Simulation summary

At the DFT-r2SCAN level, Y$_{6}$Pt$_{5}$Ag (Immm, orthorhombic) shows a colour CIELAB (L*) of 72, a colour CIELAB (a*) of 2, a colour CIELAB (b*) of 16 and a colour CIELAB (C*) of 16. At the DFT-r2SCAN level, Zr$_{3}$PtP (Cmcm, orthorhombic) shows a colour CIELAB (L*) of 79, a colour CIELAB (a*) of 2, a colour CIELAB (b*) of 13 and a colour CIELAB (C*) of 13. According to DFT-r2SCAN, MgAgAu (Cmcm, orthorhombic) has a colour CIELAB (L*) of 91, a colour CIELAB (a*) of -1, a colour CIELAB (b*) of 9 and a colour CIELAB (C*) of 9. At the DFT-r2SCAN level, MgNi$_{3}$Ga$_{2}$ (P6$_{3}$/mmc, hexagonal) shows a colour CIELAB (L*) of 78, a colour CIELAB (a*) of 4, a colour CIELAB (b*) of 7 and a colour CIELAB (C*) of 9. At the DFT-r2SCAN level, La$_{2}$Rh$_{4}$InSn$_{3}$ (P-4m2, tetragonal) shows a colour CIELAB (L*) of 76, a colour CIELAB (a*) of -1, a colour CIELAB (b*) of 1 and a colour CIELAB (C*) of 2. At the DFT-r2SCAN level, HfNbMo$_{6}$ (Amm2, orthorhombic) shows a colour CIELAB (L*) of 82, a colour CIELAB (a*) of -1, a colour CIELAB (b*) of 2 and a colour CIELAB (C*) of 2. At the DFT-r2SCAN level, RhIr₃ZnB₃ (Pmmm) shows a colour CIELAB (L*) of 72, a colour CIELAB (a*) of 2, a colour CIELAB (b*) of -1 and a colour CIELAB (C*) of 2. According to DFT-r2SCAN, NbV$_{2}$B$_{4}$ (Immm, orthorhombic) has a colour CIELAB (L*) of 77, a colour CIELAB (a*) of 1, a colour CIELAB (b*) of 3 and a colour CIELAB (C*) of 3. At the DFT-r2SCAN level, LaScNi$_{2}$ (Amm2, orthorhombic) shows a colour CIELAB (L*) of 78, a colour CIELAB (a*) of -1, a colour CIELAB (b*) of 0.00 and a colour CIELAB (C*) of 1. At the DFT-r2SCAN level, Sr$_{2}$MgPt$_{4}$Ge$_{3}$ (P-4m2, tetragonal) shows a colour CIELAB (L*) of 77, a colour CIELAB (a*) of 1, a colour CIELAB (b*) of 7 and a colour CIELAB (C*) of 7. At the DFT-r2SCAN level, Mg$_{3}$NiSi$_{3}$ (C2/m, monoclinic) shows a colour CIELAB (L*) of 73, a colour CIELAB (a*) of -1, a colour CIELAB (b*) of -8 and a colour CIELAB (C*) of 8. At the DFT-r2SCAN level, TcRu (P-6m2, hexagonal) shows a colour CIELAB (L*) of 85, a colour CIELAB (a*) of 0.00, a colour CIELAB (b*) of -2 and a colour CIELAB (C*) of 2.